DFT results

We ran rev-vdW-DF2 on the reaction Rh(MeCp)* → Rh* + (MeCp)* on Rh(100) and found that its d(Rh–C) at the transition state for the bond being cleaved is 3.10 Å, its magnitude of the imaginary frequency at the transition state in the rigid-slab approximation is 41 cm-1, its Q_ads^TS (Bader, net) is -0.20 e and its ZPVE correction to the forward barrier height is -0.01 eV.